[HISS] GeSSe (#25), nanosheet, thickness of 3 layers (remark: doubtful): conduction band minimum below the vacuum level = 3.6 eV
[DFT-HSE06] rhenium ditelluride (ReTe₂), nanosheet: E_vac − E_VBM = 5.0 eV
[DFT-PBEsol] CaLaNiCu (#38): bulk modulus B_0 = 50 GPa
[DFT-r2SCAN] Hf4FePt (P4/mcc), (101) surface, 4.2 Å film: specific surface energy = 1.9 J/m²
[MS-PBEl] In₂Ga₆As₃Sb₅ (#42): calculated occupied-unoccupied gap = 0.086 eV
[DFT-PBEsol] Fe₆Co(0001) (#166), 5.7 Å thick film: E_vac − E_F = 4.2 eV
[SevenNet-l3i5 (machine-learned potential)] Ti₃TaC₂N₂ (#166): arithmetic mean of the Voigt and Reuss shear moduli = 162.2 GPa, Hill-averaged Young's modulus = 414.5 GPa, elastic stiffness c11 = 513.4 GPa, elastic stiffness c12 = 209.7 GPa, elastic stiffness c13 = 207.7 GPa, elastic stiffness c33 = 519.7 GPa
[DFT-HSE06] CoPtNi2Al4 (I4/mmm): DOS near E_F (about ±0.4 eV) = 0.186 states/eV per atom, spin polarization near the Fermi level = 16.92 %, maximum local spin moment = 1.604 μB
[DFT-r2SCAN] BaScO₃ (#221), bismuth incorporated on the scandium sublattice, substituted fraction x = 1/8: unit-cell parameter a = 4.181 Å, doped-site bond distance d_avg, averaged over the 6 nearest neighbours = 2.081 Å, change in average atomic volume = 0.416 %
[DFT-PBEsol] HfTi₉Ge₆ (#149), aluminum incorporated on the germanium sublattice, substituted fraction x = 1/12: ΔE_sub = 1.3 eV
[DFT-PBEsol] Ta₂WMn(110) (#225), 11.1 Å thick film: magnetic moment = 0.2 Bohr magnetons per atom
[PET-MAD-S 1.6 (machine-learned potential)] In4Ga2As5Sb (P2), neutral As vacancy (site 2 of 3), 24-atom cell, from the pure elements: formation energy E_f = 2.7 eV
[r2SCAN+SOC] Zr3Pt2PdZn3 (P31m), Hg substituting for Zn, 1 in 9: DOS near E_F (about ±0.4 eV) = 0.569 states/eV per atom
[DFT-r2SCAN] Au₂Cu, (001)-oriented slab, thickness ~11 Å, Pd replacing the outermost Au atoms: DOS near E_F (about ±0.2 eV) = 0.433 states/eV per atom
[DFT-PBEsol] Cd₄LaZn (#51): average volume per atom = 22 Å³ per atom
[HSE06+D3(BJ)] TiS5 (Cmcm): average volume per atom = 19 Å³ per atom
[DFT-r2SCAN] ferroelectric α-potassium tetrabromozincate (#4), neutral missing bromine atom (site 4 of 4), 28-atom host supercell: calculated largest eigenvalue gap in the neighborhood of the Fermi level = 2.278 eV, calculated occupied-unoccupied gap = 1.232 eV
[SCAN0] InGa₅Al₂Sb₈ (#1), neutral antisite indium on the aluminum sublattice (site 1 of 2), 32-atom host supercell: calculated largest eigenvalue gap in the neighborhood of the Fermi level = 1.131 eV, calculated occupied-unoccupied gap = 1.131 eV
[DFT-r2SCAN] SrHOI (#186): formation energy = -2.1 eV/atom
[DFT-PBEsol] PdAu₄In, (100)-oriented slab, roughly 9 angstroms thick, using the ordered phase's crystallographic axes, outermost gold atoms replaced by nickel: E_vac − E_F = 4.6 eV
[EAM (force field)] Pt₂NiCu₅ (#160): bulk modulus B_0 = 148 GPa
[DFT-PBEsol] InSnBi (#107) (remark: without LO-TO splitting): maximum zone-center phonon frequency (no LO-TO splitting) = 100 cm-1
[r2SCAN+SOC] YHf₂N₃(11-20) (#164), 9.7 Å thick film: specific surface energy = 2.6 J/m²
[v2-sregTM] In₂GaAs₂Sb(10-10) (#164), 3.4 Å thick film: E_vac − E_F = 4.4 eV